First-principles data

Q: What does DFT-HSE06 give for Cuᵢ in monoclinic HfO₂ (net spin 0 μB at charge +1 and 1 μB at charge 0) (remark: one charge is never the lowest (negative U))?
A: The generalised configuration coordinate offset ΔQ between the +1 and 0 charge states is 3.00 amu^½ Å and the largest atom displacement on changing charge state, +1/0 is 0.18 Å.